* nickel aluminum antimonide (Ni₂AlSb) [Pmm2, #25], (110) facet, 4.8 Å thick: DFT (PBE) ⟨d_NN⟩ 2.461 Å, distance between the top and bottom atomic planes of the slab 3.165 Å, shortest nearest-neighbor distance 2.371 Å
* PdPtGeSi [Pmc2₁, #26]: DFT (PBEsol) DOS near E_F (about ±0.2 eV) 0.244 states/eV per atom
* copper gallium indium oxide (Cu₂GaInO₄) [P-3m1, #164], Zn_In, 1/4 substitution: DFT (PBEsol) a 3.099 Å, cell length c 11.53 Å, doped-site bond distance d_avg, averaged over the 6 nearest neighbours 2.085 Å, relative change in mean atomic volume -2.516 %
* InGaZnO4 [R3m], Si substituting for Ga, 1 in 4: DFT (r2SCAN) energy of substitution -0.60 eV